Calculated properties

When a (001)-oriented film of Mg<sub>2</sub>Pd<sub>2</sub>Ga<sub>3</sub> (about 12 Å thick, orientation given in the ordered crystal's axes, with zinc in place of the outermost gallium) is calculated with DFT-PBEsol, the work function is 4.00 eV. When monoclinic LaTlInBiSe<sub>4</sub> (P2/m) is calculated with PET-OMat-S (machine-learned potential), the bulk modulus is 34 GPa. We ran DFT-HSE06 on the (010) surface of VS (Pnma) (7.9 Å film) and found that its theoretical band gap is 0.00 eV. We ran rVV10 on Ga on the Sn site in triclinic ZrSnS<sub>2</sub>Se<sub>2</sub> (P-1) (1 out of 4) and found that its substitution energy is 0.32 eV. We ran HISS on a neutral Co-on-Zr antisite (next to 8 Co and 6 Zr) in Zr3Co2Zn (P4/mmm) (24-atom cell) and found that its spin polarisation near the Fermi level is 41.57 % and its largest spin moment on one atom is 2.497 μB. When Al on the Pt site in trigonal TiPtS<sub>4</sub> (P-3m1) (1 out of 6) is calculated with r2SCAN+D3(BJ), the theoretical gap between filled and empty levels is 0.000 eV. We ran DFT-HSE06 on a neutral Zn vacancy (next to 1 Ag, 1 Hf and 12 Zn) in orthorhombic HfAgZn<sub>14</sub> (Amm2) (32-site supercell) and found that its density of states within about 0.4 eV of the Fermi level is 0.263 states/eV per atom. When I on the Te site (site 2 of 4) in monoclinic AuGa<sub>5</sub>Te<sub>8</sub> (C2) (1 out of 16) is calculated with DFT-HSE06 (remark: doubtful), the substitution energy is 0.55 eV. We ran MS-PBEl on Ir on the In site in hexagonal InGaS<sub>3</sub> (P6<sub>1</sub>) (1 out of 6) (remark: doubtful: it includes the strain energy of another functional's geometry) and found that its substitution energy is 2.40 eV. When Ba3CaRu2O8Cl (P1) (far pair) is calculated with DFT-HSE06 (remark: doubtful: it includes the strain energy of another functional's geometry), the interaction energy of the pair (negative for attraction) is -5.839 eV. When tetragonal SrTiIr (P4/nmm) is calculated with SCAN+rVV10, the density of states within about 0.2 eV of the Fermi level is 1.039 states/eV per atom. When hexagonal Ba<sub>3</sub>Sr<sub>3</sub>Ca(0001) (P6<sub>3</sub>/m) (thickness t = 6.9 Å) is calculated with DFT-HSE06 (remark: doubtful: it includes the strain energy of another functional's geometry), the surface energy is 0.32 J/m². When the (100) surface of FrNa2AsS4 (I-42m) (10.8 Å film) is calculated with DFT-r2SCAN, the surface energy is 0.27 J/m². When monoclinic InGa<sub>5</sub>TeSe<sub>3</sub>S<sub>2</sub> (Cm) is calculated with r2SCAN+D3(BJ), the theoretical band gap is 1.39 eV. We ran SevenNet-0 (machine-learned potential) on N on the O site (next to 2 Ca and 3 In) in orthorhombic CaIn<sub>2</sub>O<sub>4</sub> (Cmcm) (1 out of 16) and found that its substitution energy is 4.48 eV. When orthorhombic MgPtPd<sub>4</sub>(100) (Cmmm) (thickness t = 7.8 Å) is calculated with DFT-HSE06, the theoretical band gap is 0.00 eV. When tetragonal HfNbIn(110) (I4mm) (thickness t = 7.5 Å) is calculated with DFT-r2SCAN, the mean distance to the nearest neighbour is 2.921 Å, the distance between the film's outermost nuclei is 5.674 Å and the shortest distance between two atoms is 2.882 Å. We ran r2SCAN+D3(BJ) on a neutral Pt vacancy (next to 6 Ir and 6 Pt) in Ir4Pt5 (I4/mmm) (27-atom cell, Ir-rich) and found that its formation energy is 1.15 eV. We ran DFT-HSE06 on rhombohedral BaSrPBr(11-20) (R3m) (thickness t = 9.0 Å) and found that its electron affinity is 1.79 eV. When a neutral He interstitial in orthorhombic Cs<sub>2</sub>ZnS<sub>2</sub> (Ibam) (supercell size: 30 atoms, reference: pure elements) is calculated with r2SCAN+D3(BJ)-ATM, the formation energy is 0.18 eV. When As on the Al site in delafossite CuAlO<sub>2</sub> (R-3m) (1 out of 7) is calculated with DFT-HSE06 (remark: doubtful: it includes the strain energy of another functional's geometry), the substitution energy is 7.34 eV. We ran r2SCAN+SOC on tetragonal Ir<sub>3</sub>Si(101) (I4/mcm) (thickness t = 6.6 Å) and found that its theoretical band gap is 0.00 eV. We ran PET-MAD-S 1.6 (machine-learned potential) on monoclinic Ge<sub>10</sub>Sn<sub>3</sub>SiC<sub>2</sub> (Cm) and found that its bulk modulus is 75 GPa. We ran DFT-HSE06 on CdSnSCl2 (Cmcm) and found that its theoretical band gap is 3.28 eV. In experiments on CdSnSCl2 (orthorhombic), the band gap is 2.87 eV.